Simulation summary

| formula | case | functional | remark | energy of molecular adsorption, with negative values meaning bound [eV] |
|---|---|---|---|---|
| clean Ru(0001) | tetrakis(ethylmethylamido)hafnium adsorbed on a full inhibitor layer of trimethoxy(propyl)silane (bound by Si(nPr)(OMe)3 → SiC6H15O3* + ½ H2; 1.9 per nm²), less one molecule per cell,, supercell area of 1.57 nm² | optB88-vdW//r²SCAN+rVV10 | not checked against measurements; the inhibitors move aside, over an unknown barrier | -1.80 |